[HSE06] anatase titanium(IV) oxide, Fe_{Ti} defect, charge +1, spin 3/2, about D2d symmetry, nucleus: Ti with 6 O at 1.91 to 2.01 Å, 3.8 Å from the atom with the most spin, mean of 4 alike (remark: hardly checked against measurements for such a metal; a lower, rearranged state exists): ⁴⁷Ti principal hyperfine coupling constant (smallest in magnitude) = -0.35 MHz, intermediate-magnitude principal value of the ⁴⁷Ti hyperfine tensor = -0.36 MHz, ⁴⁷Ti principal hyperfine coupling constant (largest in magnitude) = -0.56 MHz, core correction A1c to the isotropic ⁴⁷Ti HFCC = 0.05 MHz